Calculated properties

Calculations on an added Ag atom in a-Zr2Al2O7 (defect charge +1, ensemble average over cells) with RPA on r2SCAN's orbitals (remark: not checked against measurements; a learned potential made the glass; from 1 of 2 cells) yield a migration-barrier difference from r2SCAN for moving 10 Å out of the lowest-energy site of 0.04 eV.

With r2SCAN+rVV10, we obtain for a C atom (bonded to 2 H, C and S) of intact adsorbed EtSH on clean (10-10) surface of wurtzite ZnO (at a coverage of 0.75/nm²) (remark: at best metastable, as a reacted form is lower) a d_C-H of 1.09 Å, a bond distance R(C–C) of 1.51 Å, a d_C-S of 1.83 Å and a perpendicular height above the outermost heavy atom of the adsorbate-free substrate of 2.5 Å.

Calculations on Ca_Y–Ca_Y in cubic Y2O3 in Ia-3 (charge -1, spin 1/2, on the Y site with 6 O at a mean 2.28 Å and the Y site with 6 O at a mean 2.28 Å, about C1 symmetry, nucleus: Y with 6 O at 2.25 to 2.29 Å, 2.29 Å from the atom with the most spin) with DD-PBE0 on HSE06 geometries (remark: this charge is never the stable one) yield a spin density integrated over the atom's Voronoi cell of -0.011 electrons.

Calculations on Fe_Ga–Sn_Ga in GaN (gallium nitride) (charge +1, spin 5/2, about Cs symmetry, nucleus: N with 3 Ga at 1.95 Å and 1 Fe at 1.96 Å, 1.96 Å from the atom with the most spin, mean of 2 alike) with r2SCAN on HSE06 geometries yield an e²Qq/h (¹⁴N) of -0.73 MHz and a spin density integrated over the atom's Voronoi cell of 0.190 electrons.

Calculations on the reaction Mo((CH3)3CN)2(N(CH3)2)2* → Mo((CH3)3CN)2(CH3NCH2)(N(CH3)2)* + H* on Si-terminated tetragonal MoSi2(112) precovered with 1.8 (CH3)3CN per nm² (cell cross-section 1.65 nm^2) with harmonic transition-state theory on r2SCAN+rVV10//rev-vdW-DF2 (remark: the same calculation in rev-vdW-DF2 missed its lab check on clean surfaces' barriers; the barrier may be far too high, as the path may not begin at the reactant's lowest pose; the surface itself rearranges; only an estimate, as no saddle converged; may be too fast, as any rise to the separated fragments isn't counted) yield a log10(sr) at 300 °C, with sr the reactive sticking coefficient without blocking by the layer of -1.7.

With ωB97X-D3(BJ), we obtain for gaseous Mo(OH)3F3 a permanent electric dipole moment (μ) of 2.48 D.

With r2SCAN+rVV10//rev-vdW-DF2, we obtain for CO-precovered Mo(110) (7.1 CO per nm²) with adsorbed COOH (cell cross-section 1.12 nm^2) (remark: the same calculation in rev-vdW-DF2 missed its lab check on clean surfaces) a formation energy taking H2O(g), CH4(g) and H2(g) as reference states of 0.76 eV and a change in adsorption energy relative to the clean surface (positive = weaker binding) of 0.15 eV.

Calculations on an N atom (in C6H18N3Sn; bonded to 2 C and Sn, and to Si of the surface; N-C 1.49 Å, N-Sn 2.30 Å, N-surface Si 1.89 Å) of reacted Sn(NMe2)4 (split into C6H18N3Sn (on Ni and Si) and C2H6N (on Si)) on clean NiSi(010) (Pnma setting, b the shortest axis) (at a coverage of 0.44/nm²) with RPBE ΔSCF on r2SCAN+rVV10 geometries (remark: not checked against measurements; the thin slab distorts; the surface is metastable, as it has a lower form; other products may be lower) yield a work-function-corrected N 1s binding energy shift (adsorbate-free surface Φ added) from N bonded to 2 C and Sn in tetrakis(dimethylamido)tin(IV) vapour of 0.63 eV.

Calculations on Ni in Fm-3m (tensile axis ∥ [211], all other σij = 0) with DFT-PBEsol (remark: past the first instability in PBEsol) yield a lowest phonon frequency at 10% tensile strain (small-supercell wavevectors, translational modes excluded, negative if imaginary) of 1.49 THz, a lowest phonon frequency at 12.5% tensile strain (small-supercell wavevectors, translational modes excluded, negative if imaginary) of -1.49 THz and a lowest phonon frequency at 15% tensile strain (small-supercell wavevectors, translational modes excluded, negative if imaginary) of -2.47 THz.

With DFT (r2SCAN), we obtain for S_O–Zr_Hf in monoclinic HfO2 (net charge +2, at the O lattice position having 3 Hf atoms 2.04 to 2.14 Å away) (remark: such values missed their lab check) an oxygen 1s initial-state chemical shift in binding energy, referenced to the perfect lattice and averaged over the 2 atoms in the higher-valued of 2 distinct sets lying 3.3 Å from the centre of the defect of 0.62 eV, an initial-state ΔEB(O 1s), defective minus perfect crystal, for a single atom 3.4 Å from the defect centre (lower signed value of 2 site types there) of 0.35 eV, an O 1s BE(defective) − BE(pristine), initial state only, single atom, higher-valued of 2 kinds of site at 3.4 Å from the defect centre of 0.74 eV, an initial-state O 1s core-level binding energy shift relative to the pristine crystal for an atom 3.8 Å from the defect center of 0.37 eV, an initial-state O 1s core-level binding energy shift relative to the pristine crystal for an atom 4.8 Å from the defect center of 0.59 eV and an initial-state O 1s core-level binding energy shift relative to the pristine crystal for an atom 4.9 Å from the defect center of 0.58 eV.

With RPBE on r2SCAN geometries, we obtain for an Ag_Ru center in Ru-Al compound Ru2Al3 in I4/mmm (remark: not checked against measurements) a heat of solution of silver (references: bulk Ag and bulk Ru) of 1.49 eV.

With ωB97X-D3(BJ), we obtain for the homogeneous gas reaction in which RhCl(CO)2 oxidatively adds PH3 to afford RhH(PH2)Cl(CO)2 a q_Hirshfeld(Rh) in the first reactant of 0.27 e, a separation between the P and H atoms of the second reactant's reacting bond of 1.42 Å, a Mayer bond order of the reacting P-H bond in the second reactant of 0.98 and a phosphorus partial charge in reactant 2 (Hirshfeld scheme) of 0.02 e.

Calculations on the gas-phase dissociative ionization e⁻ + Co(acac)(C4H6) → Co(C4H6) + acac⁺ (rearranged) + 2 e⁻ (acac: acetylacetonato, ligand: butadiene) with ωB97M-V//ωB97X-D3(BJ) (remark: not checked against measurements; spin-contaminated; a ground state's spin is unsure) yield a 0 K thermochemical limit for the reaction of 12.73 eV.

Calculations on Lu2Ni2Al in Immm ((100) top surface, current in that plane and perpendicular to [010], single crystal with fully diffuse surfaces) with r2SCAN + a Boltzmann size-effect model (remark: not checked against measurements; its bulk resistivity comes from a calculation that missed its lab check) yield an electrical resistivity at T = 295 K for a square cross-section interconnect line with 5 nm width of 43.8 μΩ-cm, an electrical resistivity at T = 295 K for a square cross-section interconnect line with 10 nm width of 32.7 μΩ-cm and an electrical resistivity at T = 295 K for a square cross-section interconnect line with 20 nm width of 27.2 μΩ-cm.

With PW6B95-D3(BJ)//ωB97X-D3(BJ), we obtain for the gas-phase reaction Mo(CH2CHCH2)4 + HCl → Mo(CH2CHCH2)3Cl + CH3CHCH2 (remark: the same calculation in ωB97M-V missed its lab check on activation energies) a TS enthalpy at 298 K relative to separated reactants (singlet pathway, step 1 of 2) of 77.1 kJ/mol.

With r2SCAN + one-dimensional multiphonon theory with HSE06 coupling, we obtain for interstitial H in Cu2O in Pn-3m (net spin 1 μB at charge 0 and 0 μB at charge -1, in a metastable form at charge -1) (remark: one charge would lose its carrier to a band; such values missed their lab check badly, and real capture can be far faster) a direct multiphonon electron capture cross-section at 300 K, charge state 0 of 7.9e-21 cm².

With HSE06+D3(BJ), we obtain for interstitial H near the interface of amorphous Al2O3 on SnO(001) (0.0 Å into SnO from interface 1, charge +1 configuration bonded to 1 O, charge -1 configuration bonded to 1 Sn) (remark: one site in one model; a metastable level; includes a wider rearrangement of the stack; the H stays a proton, with its electrons on the stack's own atoms; this method missed its lab check; includes rebonding) a configuration coordinate displacement ΔQ for the 0/-1 transition of 14.5 amu^½ Å.

Calculations on a Pca2_1 Hf0.5Zr0.5O2 (100) slab in vacuum (6 cation layers) (P along c, Hf and Zr in alternate planes, 1×2 periodicity, bare slab, doping 2 Sc_Hf and 1 V_O per 51 Å², dopant sites in the second cation plane from the face with the lower vacuum level before doping) with r2SCAN+rVV10 (remark: not checked against measurements; the doped film is only metastable; the k-mesh can miss a band edge) yield an IP (face with the higher vacuum level prior to doping) of 7.59 eV, an E_vac − E_VBM at the face with the lower vacuum level before doping of 7.18 eV, an EA at the face with the higher vacuum level prior to doping of 3.80 eV, an electron affinity at the face with the lower vacuum level before doping of 3.39 eV and a theoretical bandgap (counting any surface states) of 3.8 eV.

Calculations on an In atom (bonded to 4 O; 3.01 Å from the defect) at an O vacancy with one H 4.4 Å away (charge -1; as H on metal; the missing O was bonded to 3 In; the metals nearest to the vacant site are In at 1.5 Å, In at 2.2 Å, Ga at 2.5 Å, In at 2.7 Å and In at 3.5 Å) in amorphous mixed oxide of indium, gallium and zinc in the atomic proportions 3:1:2 with DFT (r2SCAN) (remark: such values missed their lab check, which had only other elements; a learned potential made the glass; it may ionize in a larger cell; metals trap two of the electrons, and in HSE06 such forms are almost never as stable as charge +1; includes a lasting rearrangement of the glass) yield a ¹¹⁵In NMR quadrupolar coupling parameter C_Q of 242 MHz and an asymmetry parameter of the nuclear quadrupole interaction of 0.16.

Calculations on the band of the antisymmetric deformation of CH3 bonded to three Ru (the higher in wavenumber of 2 such; one mode per cell) at the reacting site after the step AlMe3 → AlMe2* + Me* on Ru(0001) covered by a quarter monolayer of hcp-hollow O in a (2×2) structure (supercell cross-section 1.0 nm²) with r2SCAN+rVV10 (remark: not checked against measurements; the product may have lower forms) yield an infrared intensity per cell for polarization perpendicular to the surface of 0.3 km/mol.

With hybrid DFT (HSE06), we obtain for C on O's site next to Ga on Al's site in alpha-Al2O3 in R-3c (charge -1, spin 1/2, about C1 symmetry, nucleus: C with 1 Ga at 1.86 Å and 3 Al at 1.89 to 1.98 Å, part of the defect and with the most spin) a ¹³C hyperfine A-tensor eigenvalue closest to zero of -26.9 MHz, an intermediate-magnitude principal value of the ¹³C hyperfine tensor of -27.3 MHz, a largest-magnitude principal component of the carbon-13 HFC tensor of 170 MHz and a core-polarization correction to the ¹³C Fermi-contact hyperfine coupling of -73.2 MHz.

Calculations on an In atom (bonded to 6 O; 3.56 Å from the defect) at an O vacancy (charge +2; the missing O was bonded to 4 Zn; nearest metals Zn at 2.0 Å, Zn at 2.1 Å, Zn at 2.3 Å, Zn at 2.5 Å and Zn at 3.5 Å) in a-In-Zn-O (cation ratio In:Zn = 1:2) with DFT (r2SCAN) (remark: such values missed their lab check, which had only other elements; a learned potential made the glass; includes a lasting rearrangement of the glass) yield a ¹¹⁵In NMR quadrupolar coupling parameter C_Q of -221 MHz and an asymmetry parameter of the nuclear quadrupole interaction of 0.89.

With r2SCAN+rVV10, we obtain for the band of the rock of CH3 bonded to C (the lower in wavenumber of 2 such; 2 modes per cell) at the reacting site after the step Si-H* + Hf(MeCp)2Me(OMe) → Si-Hf(MeCp)2(OMe)* + CH4 on H/Si(100)-(2×1) at 1 ML coverage (one H on each dimerized Si) (supercell cross-section 1.2 nm²) (remark: the product may have lower forms) a contribution of the assigned motion to the band of 65 %.

Calculations on the reaction PtCl2(CO)2* → PtCl2(CO)* + CO* on Si-terminated PtSi(011) (axes b < a < c) precovered with 17.7 Pt per nm² (1.58 nm² cell) with optB88-vdW//rev-vdW-DF2 (remark: the same calculation in rev-vdW-DF2 missed its lab check on clean surfaces' barriers; the surface itself rearranges; the clean surface's value is doubtful) yield a transition-state destabilisation relative to the clean surface, both energies referenced to the gas (positive = less stable) of -1.05 eV.

Calculations on O_Se–P_Se in 2H-WSe2 (2H polytype, at the measured lattice, charge -1, C3v symmetry, local vibrational mode: the 5th highest of 5, mostly of atoms other than the defect's O and P, in a phonon gap) with DFT (r2SCAN) (remark: its lab check passed, but had no case like this) yield a harmonic vibrational frequency of 164 cm^-1.

With G0W0@ωB97X-D3(BJ)//ωB97X-D3(BJ), we obtain for gaseous BMe2(O2CH) (name: (formato)dimethylborane) a BE of occupied level 7 (levels counted from the highest, degeneracies grouped) of 14.5 eV, a BE of occupied level 8 (levels counted from the highest, degeneracies grouped) of 15.9 eV, a BE of occupied level 9 (levels counted from the highest, degeneracies grouped) of 16.7 eV, a BE of occupied level 10 (levels counted from the highest, degeneracies grouped) of 17.6 eV and a BE of occupied level 11 (levels counted from the highest, degeneracies grouped) of 18.2 eV.

With hybrid DFT (HSE06), we obtain for In_Ga–Mg_Ga in β-Ga2O3 (charge 0, spin 1/2, on the Ga site with 6 O at a mean 2.00 Å and the Ga site with 6 O at a mean 2.00 Å, about C1 symmetry, nucleus: O with 2 Ga at 1.91 to 2.09 Å and 1 Mg at 2.13 Å, with the most spin) a site-projected net spin of p character (PAW sphere) of 0.694 electrons.

Calculations on a short-circuited metal-insulator-metal stack (metal: Mo(110), insulator: wurtzite Al0.67Sc0.33N(0001)) (8 cation planes thick, ordered alloy with zigzag chains of the rarer cation, at +2% biaxial strain, bcc Mo strained to fit the film, abrupt single-domain model, at the interface that the polarization points toward) with r2SCAN+rVV10 (remark: not checked against measurements; the electrode is strained by up to 5.7%) yield an area-normalised count of contacts from film scandium to electrode molybdenum of 17.4 per nm², a shortest distance from a film scandium atom to an electrode molybdenum atom of 2.73 Å and an avg. contact length, film Sc to electrode Mo of 3.50 Å.

With LAK on r2SCAN geometries, we obtain for an O atom (bonded to 1 In, 1 Ga and 2 Zn at 1.88 to 2.18 Å) in amorphous mixed oxide of indium, gallium and zinc in the atomic proportions 1:2:1 (pristine, quenched model 7) (remark: such values missed their lab check; a learned potential made the glass) a ¹⁷O NMR quadrupolar coupling parameter C_Q of 2.59 MHz.

Calculations on a Li_Si center in ZrSi2 (zirconium silicide) in Cmcm (most stable of the symmetry-inequivalent sites) with PBEsol on r2SCAN geometries (remark: not checked against measurements) yield a heat of solution of lithium (references: bulk Li and bulk Si) of 0.51 eV.

With r2SCAN+rVV10, we obtain for w-ZnO with 12.5% Y and 6.25% compensating vacancies on the cation sublattice (stress-free, Zn39Y6O48 SQS supercell, one configuration) an average volume per cation of 23.85 Å³, a ratio of lattice constants c/a of 1.609 and a mean wurtzite u value of 0.3772.

With LAK on r2SCAN geometries, we obtain for an O atom (bonded to 4 Zn; to 5 Zn without the defect; 3.24 Å from the defect) at an O vacancy (charge 0; the missing O was bonded to 1 Ga and 2 Zn; nearest metals Zn at 1.6 Å, Zn at 1.6 Å, Ga at 2.4 Å, Zn at 2.7 Å and Zn at 2.8 Å) in amorphous Ga-Zn oxide (Ga:Zn = 1:5) (remark: such values missed their lab check; a learned potential made the glass) a ¹⁷O NMR quadrupolar coupling parameter C_Q of 3.92 MHz.